DFT results

Formula & Symmetry & Case & Method & Remark & Result \\
\hline
amorphous In-Ga oxide (In:Ga = 1:5) & - & O atom (bonded to 1 In and 2 Ga; 3.43 Å from the defect) at interstitial H (charge -1; as H on metal; nearest metals In at 1.8 Å, In at 2.0 Å, Ga at 2.8 Å, Ga at 2.8 Å and In at 3.2 Å) & HSE06 on r2SCAN geometries & such values missed their lab check; a learned potential made the glass; usually not the lowest form at this charge; includes a lasting rearrangement of the glass; the sign means little, as η is near 1 & quadrupole coupling C_Q of ¹⁷O -5.22 MHz \\
Ti5Si3 & P63/mcm & Cd migration by the vacancy mechanism, on Ti's site, paired with a vacancy of Ti & r2SCAN & not checked against measurements & solute-vacancy binding energy (positive if they attract) 0.26 eV \\